RhNb2O7 in P4/mbm by r2SCAN+rVV10 => formation energy per atom -2.12 eV/atom
Ta6IrAu intermetallic in Pm-3, #200, (211) surface by DFT (r2SCAN) => WF 4.10 eV